According to transition-state theory on r2SCAN+rVV10 with PBEsol's prefactor, one adsorbed gold atom at a step with a triangular microfacet (B type) on the (0001) surface of ruthenium (remark: this method missed its lab check on barriers; the program warned about an electronic state; the slab's magnetism may be an artefact) has a hop frequency per pathway on the terrace at 25 °C of 9.2e+09 s⁻¹ and a hop frequency per pathway on the terrace at 100 °C of 2.4e+10 s⁻¹.